Simulation summary

hybrid DFT (HSE06) run on In_Hf point defect close to the interface of amorphous HfO2 on amorphous InGaZnO4, 0.4 Å into the amorphous HfO2 from interface 1, at a site bonded to 6 O (remark: one site in one model; a metastable level; not converged with the cell's size; this method missed its lab check; includes rebonding) finished: Franck–Condon (vertical) transition level from charge 0 to -1, above E_v of a-InGaZnO4 = 2.81 eV, E(q = -1, geometry of q = 0) − E(q = -1, relaxed geometry) = 1.66 eV, 1D configuration coordinate offset ΔQ, charge states 0/-1 = 11.1 amu^½ Å